PET-OMat-S (machine-learned potential) run on InNi2Sb (space group P-6m2) finished: lowest optical phonon at the zone centre (negative if imaginary) = 128.0 cm⁻¹